Computed values

| crystal | symmetry | theory | remark | result |
|---|---|---|---|---|
| YRu<sub>2</sub>Zn<sub>2</sub>B | P4/mmm, no. 123 | r2SCAN | metallic, and in good metals electrons carry most of the heat | bulk/shear modulus ratio 2.17; speed of sound (longitudinal) 5.64 km/s; sound velocity v<sub>T</sub> (shear mode) 3.01 km/s; Debye velocity 3.37 km/s; Debye temperature T<sub>D</sub> 403 K; minimal lattice thermal conductivity (k<sub>min</sub>) 1.0 W m⁻¹ K⁻¹ |
| CeGaSe<sub>2</sub> | P2<sub>1</sub>/m, no. 11 | r2SCAN | - | net magnetization 0.00 μ_B/atom |
| Cs<sub>3</sub>Np<sub>2</sub>Br<sub>9</sub> | R-3c, no. 167 | r2SCAN+U | - | net magnetization 0.00 μ_B/atom |
| Sc2Zr4Sn3N3 | C2/c | r2SCAN | - | plasma frequency 3.93 eV; root mean square (RMS) electron velocity on the Fermi surface 4.85 ×10⁵ m/s; ρλ 17.2 ×10⁻¹⁶ Ω m²; ω<sub>p</sub>,min 2.71 eV; plasma frequency along the direction where it is highest 4.43 eV; electrical resistivity times electron mean free path (ρ·λ) for transport along the best axis 14.4 ×10⁻¹⁶ Ω m² |
| La2Y2Sn2O | I4/mmm | r2SCAN | - | m(La) 0.22 Bohr magnetons; m(Y) 0.07 Bohr magnetons; m(Sn) -0.04 Bohr magnetons |
| Sb3AsS6 | P21/m | r2SCAN+rVV10 | - | nearest-neighbour bond length d(As–S) 2.30 angstrom; nearest-neighbour bond length d(Sb–S) 2.38 angstrom |
| La<sub>2</sub>CuGaAl<sub>6</sub> | P4mm, no. 99 | r2SCAN | - | Ga quadrupolar coupling magnitude 2.15 MHz; highest ν<sub>NQR</sub>(Ga) 1.07 MHz |
| C<sub>10</sub>H<sub>20</sub>CuN<sub>2</sub>O<sub>6</sub> | P2<sub>1</sub>/c, no. 14 | r2SCAN+rVV10 | - | electron DOS effective mass 13 m0; N<sub>C</sub> (300 K) 1.1e+21 per cm³; energy of the next same-spin conduction band above the lowest conduction band 0.00 eV; spin splitting between the conduction band edges 2.35 eV; effective hole mass for density of states calculations 12 m0; effective valence band density of states (300 K) 1e+21 per cm³ |
| Sr(IO<sub>3</sub>)<sub>2</sub>·H<sub>2</sub>O | C2/c, no. 15 | HSE06 | - | computed band gap E<sub>g</sub> 5.06 eV |
| BaGaSn<sub>3</sub> | I4mm, no. 107 | r2SCAN | - | cell volume per atom 29.6 Å3/atom |
| La<sub>6</sub>Co<sub>3</sub>Cu | P2<sub>1</sub>/m, no. 11 | r2SCAN | - | lanthanum 5d density of states at the Fermi energy per eV per lanthanum atom 0.65; lanthanum 4f density of states at the Fermi energy per eV per lanthanum atom 0.061; cobalt 3d density of states at the Fermi energy per eV per cobalt atom 0.22; copper 3d density of states at the Fermi energy per eV per copper atom 0.043 |
| Li2AgVS4 | P-42m | r2SCAN + SOC | - | spin splitting ΔE<sub>VB</sub> 0.00 meV; magnitude of the conduction-band spin splitting 0.00 meV |
| Ag2RuF6 | P42/mnm | r2SCAN | - | mean atoms-in-molecules (AIM) charge on Ag 0.85 e; mean atoms-in-molecules (AIM) charge on Ru 2.18 e; mean atoms-in-molecules (AIM) charge on F -0.65 e |
| Na2LiAuSe2 | Ibam | r2SCAN | - | ΔE<sub>f</sub> -1.03 eV/atom |
| RbY<sub>3</sub>F<sub>10</sub> | Fm-3m, no. 225 | HSE06 | - | computed lowest direct bandgap 9.31 eV; computed E<sub>g</sub>^SOC 9.31 eV |
| ZrSe<sub>2</sub>Br<sub>2</sub> | P-1, no. 2 | r2SCAN+rVV10 | - | average Bader volume of Zr 13.0 Å3; average Bader volume of Se 29.5 Å3; average Bader volume of Br 33.2 Å3 |
| Sc<sub>3</sub>InC<sub>2</sub> | P6<sub>3</sub>/mmc, no. 194 | r2SCAN | - | maximum ρλ over the transport axes 267 ×10⁻¹⁶ Ω m² |
| Sr<sub>2</sub>AgZn<sub>3</sub> | Fmmm, no. 69 | r2SCAN | - | ΔE<sub>f</sub> -0.26 eV/atom |
| Sr<sub>2</sub>InSbO<sub>6</sub> | C2/m, no. 12 | r2SCAN | - | single-crystal elastic constant C46 -3.3 GPa |
| V<sub>5</sub>W<sub>4</sub>Fe | P4/mmm, no. 123 | r2SCAN | metallic, and in good metals electrons carry most of the heat | bulk/shear modulus ratio 2.77; speed of sound (longitudinal) 5.23 km/s; sound velocity v<sub>T</sub> (shear mode) 2.58 km/s; Debye velocity 2.90 km/s; Debye temperature T<sub>D</sub> 357 K; minimal lattice thermal conductivity (k<sub>min</sub>) 0.99 W m⁻¹ K⁻¹ |
| Sc<sub>2</sub>Rh<sub>2</sub>Ga | Immm, no. 71 | r2SCAN | - | ΔE<sub>f</sub> -0.93 eV/atom |
| Ba3Sn4Ge2 | C2/m | r2SCAN | - | per-atom electron population of the occupied Ba(5p) states 5.9; barium 5p band centre (filled states only, Fermi level at zero) -14.29 eV; per-atom electron population of the occupied Sn(5s) states 1.5; tin 5s band centre (filled states only, Fermi level at zero) -7.52 eV; per-atom electron population of the occupied Sn(5p) states 3.0; tin 5p band centre (filled states only, Fermi level at zero) -2.69 eV |
| Cd2CoO4 | P21/c | r2SCAN+U | - | cell volume per atom 11.2 Å3/atom |
| K2Ag2NpTe4 | C2/m | r2SCAN+rVV10 | - | net magnetization 0.00 μ_B/atom |